Computed values

1. D03 Fe<sub>3</sub>Ge, zinc on the germanium site (ZnGe), 1 in 8: PBEsol substitution energy E<sub>sub</sub> 0.9 eV
2. CsRbSb2S4(100) slab (space group C2), 7.9 Å thick film: r²SCAN ionization potential (IP) 4.1 eV
3. IrLi<sub>2</sub>Si<sub>3</sub> (space group P6<sub>3</sub>/mmc), (10-10) facet, 12.9 Å film: HSE12 calculated band gap E<sub>g</sub> 0.0 eV; vs experiment: bulk IrLi2Si3 (phase not stated): band gap 0 eV (a metal, no gap)
4. AlGa<sub>2</sub>Ca<sub>5</sub> (space group Fmmm): r²SCAN+SOC mean density of states in a window of roughly ±0.4 eV centred on E<sub>F</sub> 0.733 states/eV per atom
5. Ti<sub>2</sub>ZrGeO<sub>8</sub> (space group Cmm2), (100) facet, 9.7 Å film: HSE06 mean nearest-neighbour (NN) spacing 1.859 Å, slab thickness d between the centres of the outermost atoms 8.962 Å, shortest interatomic distance d<sub>min</sub> 1.768 Å
6. Al<sub>5</sub>Mg<sub>7</sub>Sr (space group Cm): optPBE-vdW mean density of states in a window of roughly ±0.4 eV centred on E<sub>F</sub> 0.398 states/eV per atom
7. YRuPO (space group P4/nmm): r²SCAN unit-cell edge length a 3.964 Å, c-axis length 7.933 Å
8. Zn<sub>4</sub>AuPtLa<sub>2</sub> (space group Amm2), nickel on the platinum site (NiPt), 1 in 4: PBEsol mean density of states in a window of roughly ±0.4 eV centred on E<sub>F</sub> 0.565 states/eV per atom
9. Ge1 Rh2 Si1 Sr1 (space group I4mm): GAM mean density of states in a window of roughly ±0.4 eV centred on E<sub>F</sub> 0.394 states/eV per atom
10. Co<sub>2</sub>ZrAs<sub>2</sub> (space group P4/nmm): r²SCAN mean density of states in a window of roughly ±0.2 eV centred on E<sub>F</sub> 0.374 states/eV per atom, spin polarisation in the vicinity of the Fermi level 13.37 %, largest local spin magnetic moment μ<sub>spin</sub> 0.842 Bohr magnetons
11. CdCs<sub>2</sub>Te<sub>2</sub> (space group Ibam): PBEsol+D3 (remark: doubtful: it includes the strain energy of another functional's geometry) ΔE<sub>f</sub> -0.9 eV atom⁻¹
12. Y<sub>2</sub>CBr<sub>2</sub> (space group R-3m), isolated sheet, 1 layer: HSEsol+SOC ionization potential (IP) 6.2 eV